Simulation summary

MgCd2HgSe4 in P3m1 (on the lattice of MgCd2HgS4) was studied in r²SCAN, where its mean NN distance equals 2.517 Å and its average distance from the Se site to its 4 nearest neighbors equals 2.530 Å.
Within PBEsol, Ba10LaEu in I4/mmm is found to have a heat of formation of 0.06 eV atom⁻¹.
Within r²SCAN, ordered Mg0.5Zn0.5Se in P3m1 (under 3 GPa pressure) is found to have a lattice parameter along the a axis of 4.033 Å, a c-axis lattice parameter of 6.623 Å, a D_calc of 4.407 g cm⁻³, a mean NN distance of 2.447 Å, a shortest bond length from Se to its first coordination sphere of 2.421 Å and a longest Se–neighbour distance in the first coordination sphere of 2.537 Å.
Within GAM, α-PbO2 (remark: doubtful: it includes the strain energy of another functional's geometry) is found to have a heat of formation of -0.65 eV atom⁻¹. As measured, it has a formation enthalpy of -265.77 kJ/mol, or -0.91817 eV/atom (α, orthorhombic, 298 K).
Within optB88-vdW, CH3Cl in Cmc21 is found to have a lowest zone-center optical phonon frequency (negative if imaginary) of 78.84 cm⁻¹.
CoSi in P21/c was studied in PBEsol, where its density of states within about 0.2 eV of the Fermi energy equals 0.162 states/eV per atom.
Within HLE17, AgTaO3 in R-3 is found to have a calculated minimum direct band gap of 3.740 eV.
Within r²SCAN, SrAuZn3 in I4mm is found to have a heat of formation of -0.41 eV atom⁻¹.